[r2SCAN] Cl2GeY2, 2D form: valence band maximum below the vacuum level = 4.43 eV
[r2SCAN] Y2Pt3CuGa4 (P-4m2), neutral Pt-on-Ga antisite (site 3 of 3), 30-atom cell: mean density of states in a window of roughly ±0.4 eV centred on EF = 0.489 states/eV per atom